{"compound": "rubidium calcium scandium bromide RbCaScBr6", "space_group": "P-31c", "method": "r²SCAN+rVV10", "electric field gradient (EFG) Vzz at rubidium nuclei [×10²¹ V/m²]": -0.90, "Rb quadrupolar asymmetry parameter ηQ": 0.00, "absolute value of eQV_zz/h at the rubidium nucleus [MHz]": 2.92, "highest Rb NQR frequency [MHz]": 1.46, "electric field gradient (EFG) Vzz at calcium nuclei [×10²¹ V/m²]": 0.44, "Ca quadrupolar asymmetry parameter ηQ": 0.00}
{"compound": "CaMg3Ag", "space_group": "Cmmm", "method": "r2SCAN", "electric field gradient (EFG) Vzz at calcium nuclei [×10²¹ V/m²]": -1.03, "Ca quadrupolar asymmetry parameter ηQ": 0.63, "absolute value of eQV_zz/h at the calcium nucleus [MHz]": 1.02, "highest Ca NQR frequency [MHz]": 0.209, "electric field gradient (EFG) Vzz at silver nuclei [×10²¹ V/m²]": 3.35, "Ag quadrupolar asymmetry parameter ηQ": 0.62}
{"compound": "SrAg2Ga intermetallic", "space_group": "P6_3/mmc", "method": "r2SCAN", "electric field gradient (EFG) Vzz at gallium nuclei [×10²¹ V/m²]": 6.82, "Ga quadrupolar asymmetry parameter ηQ": 0.00, "absolute value of eQV_zz/h at the gallium nucleus [MHz]": 28.2, "highest Ga NQR frequency [MHz]": 14.1}
{"compound": "Y8Pd24Al", "space_group": "Pm-3m", "method": "r2SCAN", "electric field gradient (EFG) Vzz at yttrium nuclei [×10²¹ V/m²]": -0.06, "Y quadrupolar asymmetry parameter ηQ": 0.00, "electric field gradient (EFG) Vzz at aluminum nuclei [×10²¹ V/m²]": 0.00}
{"compound": "FrZnBP2O8", "space_group": "P-1", "method": "r2SCAN", "electric field gradient (EFG) Vzz at boron nuclei [×10²¹ V/m²]": 0.136, "B quadrupolar asymmetry parameter ηQ": 0.60, "absolute value of eQV_zz/h at the boron nucleus [MHz]": 0.134, "highest B NQR frequency [MHz]": 0.071}
{"compound": "cesium sodium indium oxide Cs2Na3InO4", "space_group": "P2_1/c", "method": "r2SCAN", "electric field gradient (EFG) Vzz at indium nuclei [×10²¹ V/m²]": 5.21, "In quadrupolar asymmetry parameter ηQ": 0.22, "absolute value of eQV_zz/h at the indium nucleus [MHz]": 97.3, "highest In NQR frequency [MHz]": 16.1}
{"compound": "Ba2P7I", "space_group": "P21/m", "method": "r²SCAN+rVV10", "electric field gradient (EFG) Vzz at iodine nuclei [×10²¹ V/m²]": -6.20, "I quadrupolar asymmetry parameter ηQ": 0.28, "absolute value of eQV_zz/h at the iodine nucleus [MHz]": 103, "highest I NQR frequency [MHz]": 30.5}
{"compound": "zinc iron fluoride ZnFe2F6", "space_group": "P2_1/c", "method": "r²SCAN+U", "electric field gradient (EFG) Vzz at zinc nuclei [×10²¹ V/m²]": 2.77, "Zn quadrupolar asymmetry parameter ηQ": 0.73, "absolute value of eQV_zz/h at the zinc nucleus [MHz]": 8.17, "highest Zn NQR frequency [MHz]": 2.26, "electric field gradient (EFG) Vzz at iron nuclei [×10²¹ V/m²]": 18.8, "Fe quadrupolar asymmetry parameter ηQ": 0.20}
{"compound": "K2VSe2S", "space_group": "P-1", "method": "r²SCAN+rVV10", "electric field gradient (EFG) Vzz at vanadium nuclei [×10²¹ V/m²]": 6.68, "V quadrupolar asymmetry parameter ηQ": 0.37, "absolute value of eQV_zz/h at the vanadium nucleus [MHz]": 8.40, "highest V NQR frequency [MHz]": 1.77, "electric field gradient (EFG) Vzz at sulfur nuclei [×10²¹ V/m²]": -2.05, "S quadrupolar asymmetry parameter ηQ": 0.26}
{"compound": "tetragonal perovskite strontium tantalum oxynitride", "method": "r2SCAN", "electric field gradient (EFG) Vzz at strontium nuclei [×10²¹ V/m²]": 0.161, "Sr quadrupolar asymmetry parameter ηQ": 0.00, "absolute value of eQV_zz/h at the strontium nucleus [MHz]": 1.18, "highest Sr NQR frequency [MHz]": 0.197, "electric field gradient (EFG) Vzz at tantalum nuclei [×10²¹ V/m²]": -38.3, "Ta quadrupolar asymmetry parameter ηQ": 0.00}
{"compound": "KUSiO5", "space_group": "C2/c", "method": "r²SCAN+U", "electric field gradient (EFG) Vzz at potassium nuclei [×10²¹ V/m²]": -3.43, "K quadrupolar asymmetry parameter ηQ": 0.93, "absolute value of eQV_zz/h at the potassium nucleus [MHz]": 5.00, "highest K NQR frequency [MHz]": 2.84, "electric field gradient (EFG) Vzz at silicon nuclei [×10²¹ V/m²]": -0.57, "Si quadrupolar asymmetry parameter ηQ": 0.40}
{"compound": "C4H5N3S", "space_group": "P2_1/c", "method": "r²SCAN+rVV10", "electric field gradient (EFG) Vzz at sulfur nuclei [×10²¹ V/m²]": -20.8, "S quadrupolar asymmetry parameter ηQ": 0.89, "absolute value of eQV_zz/h at the sulfur nucleus [MHz]": 34.9, "highest S NQR frequency [MHz]": 19.6}